bixbyite In2O3, Zn dopant on an In site, charge +1, spin 1, on the In site with 6 O at a mean 2.19 Å, about C2 symmetry, nucleus: In with 6 O at 2.12 to 2.27 Å, 2.27 Å from the atom with the most spin, mean of 2 alike by PBEsol on HSE06 geometries (remark: a lower, rearranged state exists; the isotropic part lacks core polarization) => Fermi contact hyperfine parameter a of ¹¹⁵In -29.2 MHz, axial hyperfine parameter b for indium-115 (with A∥ = a + 2b) -0.90 MHz